α-cristobalite SiO2(101) surface with 4.9 single silanol groups per nm², band of the bend of CH bonded to two C and Ru (mixed with the C-C stretch of CH bonded to two C and Ru; the 3rd highest in wavenumber of 5 such; 2 modes per cell) at the reacting site before the step O-Ru(C5H5)* + H2O + H2O → O-Ru(OH)* + CpH + H2O (earlier: RuCp2 binds at O-H and loses Cp as CpH), cell area 1.6 nm² / r²SCAN+rVV10 (remark: not checked against measurements) / absolute IR intensity A per cell (E-field perpendicular to the surface) 4.1 km/mol
aminated monoclinic HfO2(001), with 3.8 bridging NH2 and 3.8 bridging OH per nm², band of the N-H stretch of weakly hydrogen-bonded NH bonded to two Hf and Si (one mode per cell) at the reacting site after the step N-H* + SiMe3(NMe2) → N-SiMe3* + HNMe2, 1.1 nm² cell / r²SCAN+rVV10 (remark: not checked against measurements; the product may have lower forms) / absolute IR intensity A per cell (E-field perpendicular to the surface) 3.2 km/mol
OH/H-terminated Si(100)-(2×1) (one of each per dimer, all OH on the same side of the dimer row), band of the bend of OH bonded to Si (mixed with the Si-O stretch of OH bonded to Si; motion of the slab's own bonds; one mode per cell) at the reacting site after the step O-H* + O-MoO2Cl* → (O)2MoO2* + HCl (earlier: MoO2Cl2 binds at O-H and loses Cl as HCl), cell area 1.2 nm² / PBEsol (remark: not checked against measurements; the product may have lower forms; rough, from few k-points) / IIR per cell (in-plane, x + y) 84 km/mol
β-Si3N4(0001) (NH2: 6.0 nm⁻², NH: 6.0 nm⁻²), band of the Si-N stretch of NH2 bonded to Si (mixed with the motion of the slab's own bonds; 5 modes per cell) at the reacting site before the step N-H* + Hf(NEtMe)4 → N-Hf(NEtMe)3* + HNEtMe, cell area 1.5 nm² / PBEsol (remark: not checked against measurements) / absolute IR intensity A per cell (E-field perpendicular to the surface) 81 km/mol
(2×2)-O/Ru(0001), 0.25 ML in hcp hollow sites, band of the bend of CH bonded to two C and Pt (mixed with the C-C stretch of CH bonded to two C and Pt; rock of CH3 bonded to C; the 4th highest in wavenumber of 7 such; one mode per cell) at the reacting site after the step Pt(MeCp)Me3 → Pt(MeCp)Me2* + Me*, cell area 1.0 nm² / r²SCAN+rVV10 (remark: not checked against measurements; the product may have lower forms) / absolute IR intensity A per cell (E-field perpendicular to the surface) 0.6 km/mol
OH-terminated amorphous InGaZnO4 (6.9 OH nm⁻²), band of the bend of OH bonded to two Zn (one mode per cell) at the reacting site after the step O-H* + TiCl4 → O-TiCl3* + HCl, cell area 1.2 nm² / PBEsol (remark: not checked against measurements; one small patch, and a learned potential made the glass; the product may have lower forms; rough, from few k-points) / IIR per cell (in-plane, x + y) 250 km/mol
clean Rh(111) surface, band of the up-and-down vibration of H bonded to three Rh (4 modes per cell) at the reacting site after the step SiH3* → SiH2* + H* (earlier: SiH4 dissociates at its bond to H), cell area 1.0 nm² / rev-vdW-DF2 (remark: not checked against measurements; two H had left the Si atom beforehand, which the equation doesn't show; the product may have lower forms) / absolute IR intensity A per cell (E-field perpendicular to the surface) 0.2 km/mol